compound  symmetry  case  method  remark  result  measured
ZrTi3Pt4In2Sb2  C2  constrained to the ZrTi3Ni4In2Sb2 lattice  PBEsol  -  calculated band gap 0.94 eV  -
alpha-Zn3P2  P42/nmc  -  B3LYP  -  calculated minimum vertical band gap 1.382 eV  band gap = 1.5 eV (300 K, direct)
V3Ru3Ga2  R3m  -  optB88-vdW  doubtful: it includes the strain energy of another functional's geometry  formation enthalpy -0.32 eV atom⁻¹  -
AsGaCl6  R-3  -  r²SCAN  -  formation enthalpy -0.89 eV atom⁻¹  -
BaSrTiRuO6  F-43m  +4.5% axial strain in the [111] direction  r²SCAN  -  net magnetic moment μ 0.20 μ_B/atom  -
Bi2Si3O9  P63/m  at 2 gigapascals  HSE06  -  calculated band gap 4.99 eV  -
Hg3ZnS2Te2  P3m1  +2.4% biaxial strain in the (0001) plane  Stillinger-Weber (force field)  -  E(ε) − E(0) 8.032 meV per atom; mean in-plane stress σ_∥ (positive = tensile) 1.946 GPa  -
CaTiO3  P4mm  -  PBEsol  -  average electron effective mass 0.64 m_0  -
beta1-Cu3Al  -  -1.5% (110) biaxial strain  r2SCAN+D3(BJ)  -  electronic DOS in a window of about ±0.2 eV centered on the Fermi energy 0.251 states/eV per atom; avg. Fermi velocity v_F 12.31 10⁵ m/s  -
PbAs  C2/m  -4.5% axial strain in the [001] direction  rev-vdW-DF2  -  electronic DOS in a window of about ±0.4 eV centered on the Fermi energy 0.262 states/eV per atom; uniaxial stress (tension positive) -2.806 GPa  -
VPtAl  P63/mmc  antiferromagnetic order between adjacent (0001) planes  optPBE-vdW  doubtful  net magnetic moment μ 0.00 μ_B/atom  -
Rb2SrCaAsP  Pm  +3% uniaxial strain along [100], other dimensions held  HSE06  -  calculated minimum vertical band gap 1.858 eV; orientationally averaged effective hole mass (harmonic average) 1.213 m_0; E(ε) − E(0) 3.253 meV per atom; uniaxial stress (tension positive) 0.982 GPa  -
GdMn2Si2  I4/mmm  +0.8% (001) biaxial strain  optPBE-vdW  -  electronic DOS in a window of about ±0.2 eV centered on the Fermi energy 0.600 states/eV per atom; spin polarization near E_F -20.61 %; largest local magnetic moment (spin contribution) 6.744 Bohr magnetons; E(ε) − E(0) 1.269 meV per atom; mean in-plane stress σ_∥ (positive = tensile) 1.691 GPa  -
Hf2Mo2TiO10  R3m  -  MS1  -  calculated band gap 1.22 eV  -
GeO2  Fm-3m  -  rigid-ion Morse (force field)  -  structural energy difference relative to the C2/m form 641.4 meV per atom  -
SnGeS4  -  sheet, on the lattice of SnGeSe4  vdW-DF-cx  -  calculated band gap 1.03 eV  -
WMoRu5Ag  Amm2  -  PET-MAD-S 1.6 (machine-learned potential)  -  lowest Γ-point phonon frequency excluding acoustic modes (imaginary reported as negative) 92.21 cm^-1  -
CrNi  Pm-3m  -  r2SCAN-L  -  net magnetic moment μ 0.00 μ_B/atom  -
YFe3  R-3m  -  PBEsol  -  volume 14.2 Å^3/atom  -
ScSbSe3  -  sheet, +1.6% biaxial strain in its plane  r²SCAN  -  average nearest-neighbor distance 2.745 Å; thickness d from the bottommost to the topmost atom 6.424 Å; shortest Sc–neighbor distance in the first coordination shell 2.636 Å; distance from Sc to its farthest first-shell neighbor 2.898 Å  -
rhombohedral LaCrO3  -  +1.5% (10-10) biaxial strain  CHGNet 0.3.0 (machine-learned potential)  -  E(ε) − E(0) 0.564 meV per atom; mean in-plane stress σ_∥ (positive = tensile) 1.437 GPa  -
C8H7AsO2  P21  -  r2SCAN+D3(BJ)  -  mean distance between the As site and its first-shell neighbors 1.512 Å  -
CuPN2  I-42d  -  PBEsol  -  elastic stiffness coefficient c13 181.6 GPa; elastic stiffness coefficient c33 355.3 GPa; elastic stiffness coefficient c44 127.9 GPa; ν_VRH 0.300; longitudinal wave speed c_L in a polycrystal 8.241 km s⁻¹; aggregate shear-wave velocity V_S 4.408 km s⁻¹  -
CdMnSe2  Cm  +1.6% biaxial strain in the (001) plane  r²SCAN  -  orientationally averaged effective hole mass (harmonic average) 0.442 m_0; largest local magnetic moment (spin contribution) 4.403 Bohr magnetons; E(ε) − E(0) 3.787 meV per atom; mean in-plane stress σ_∥ (positive = tensile) 1.364 GPa  -